r2SCAN+rVV10 predicts that Bi₂Sn₄P (space group R3̄m, No. 166) has a calculated bandgap energy of 0.00 eV.

r²SCAN predicts that MgAg2Ga6 (space group P6/mmm) has a density of states at the Fermi level of 0.35 per eV per atom.

r2SCAN+rVV10 predicts that GdCsTe₂ (space group R3̄m, No. 166) has a Gd spin moment magnitude (with SOC) of 7.01 μ_B.

r2SCAN shifted to the HSE06 gap+SOC gives Sn₂BiYO₇ (space group Imma, No. 74) a real part of the refractive index for E ∥ a at 589 nm of 2.20, an index of refraction along b at a wavelength of 589 nm of 2.22 and an index of refraction along c at a wavelength of 589 nm of 2.22.

HSE gives MnCaK₂Br₆ (space group R3̄, No. 148) a calculated min. direct gap of 5.22 eV.

r²SCAN gives AlBa₂Ge (space group P2₁/m, No. 11) a 5p-projected electron count per Ba site in the occupied bands of 6.0, a centre of gravity of the occupied Ba 5p states with respect to the Fermi energy of -14.16 eV, a 3p-projected electron count per Al site in the occupied bands of 2.6, a centre of gravity of the occupied Al 3p states with respect to the Fermi energy of -1.92 eV, a 4s-projected electron count per Ge site in the occupied bands of 1.5 and a centre of gravity of the occupied Ge 4s states with respect to the Fermi energy of -8.04 eV.

r2SCAN+rVV10 gives InSr₃O (space group C2/m, No. 12) a nearest-neighbour bond length d(Sr–O) of 2.42 angstrom, a NN In–In separation of 3.09 angstrom and a nearest-neighbour bond length d(Sr–In) of 3.47 angstrom.

r²SCAN gives Pd₅NaAs₂ (space group Immm, No. 71) a free-carrier plasma energy without interband screening of 3.61 eV, a smallest principal Drude plasma energy ħω_p of 2.90 eV, a first (lowest) plasmon energy of 14.60 eV, a LSPR quality factor −ε′/ε″ (λ = 633 nm) of 0.24, a solar-weighted absorptance of an optically thick sample of 42 % and a visible light transmittance of a 10 nm film of 32 %.